Computed values

Task: estimate the transition-state theory on r²SCAN+rVV10 result for TiBr4 adsorbed on amorphous Si3N4 with 4.3 NH2 and 4.3 NH per nm² (1.16 nm² cell, gas at 10 Pa) (remark: not checked against measurements; includes a surface proton's move; one patch of a glass that a learned potential made; the slab has a lower form).
Answer: log10 of the equilibrium fractional coverage by the intact molecule at 250 °C, ignoring reactions 0.0

Task: estimate the transition-state theory on rev-vdW-DF2//r²SCAN+rVV10 result for (cyclopentadienyl)tris(dimethylamido)hafnium adsorbed on a full inhibitor layer of butyltrihydroxysilane (bound by Si(nBu)(OH)3 + H* → SiC4H11O2* + H2O; 2.8 per nm²) on amorphous SiO2 with 4.1 OH per nm² (1.45 nm² cell, gas at 10 Pa) (remark: not checked against measurements; one patch of a glass that a learned potential made; the slab has a lower form; with estimated vibrations).
Answer: log10 of the equilibrium fractional coverage by the intact molecule at 250 °C, ignoring reactions -7.7

Q: What does transition-state theory on rev-vdW-DF2//r²SCAN+rVV10 give for tetrakis(dimethylamido)hafnium adsorbed on a full inhibitor layer of ethanol (bound by EtOH → C2H5O* + ½ H2; 6.7 per nm²), less one molecule per cell, on clean tungsten (110) surface (cell footprint 1.48 nm², gas pressure set to 10 Pa) (remark: not checked against measurements; its electronic state is in doubt; the reference layer relaxed to a lower form; with estimated vibrations)?
A: The log10 of the equilibrium fractional coverage by the intact molecule at 250 °C, ignoring reactions is -10.7.

Task: estimate the transition-state theory on optB88-vdW//r²SCAN+rVV10 result for tetrakis(dimethylamido)hafnium adsorbed on a full inhibitor layer of butanethiol (bound by BuSH → C4H9S* + ½ H2; 5.7 per nm²), less one molecule per cell, on clean ruthenium (0001) surface (cell footprint 1.57 nm², gas pressure set to 10 Pa) (remark: not checked against measurements; with estimated vibrations).
Answer: log10 of the equilibrium fractional coverage by the intact molecule at 250 °C, ignoring reactions -7.1